{"compound": "self-trapped hole center in the peroxide configuration (q = +2) in a low-density (4.75 g/cm³) a-InGaZnO4 model", "system": "within a few Å of an O site at EV, initially d(O–Ga) = 1.85 Å, d(O–Zn) = 1.99 Å and d(O–In) = 2.07 Å", "method": "HISS", "remark": "a learned potential made the glass; not checked against measurements, and a related check on crystals missed; one site in one model", "transition level below conduction band (+2/0) [eV]": 2.27, "transition level above valence band (+2/0) [eV]": 0.77}